compound & space group & case & theory & cell volume per atom [Å³/atom] \\
\hline
SnGeSiN$_4$ & Cm & biaxial ε$_∥$ = -1%, (001) plane & PET-OMat-S+D3(BJ) (machine-learned potential) & 10.3 \\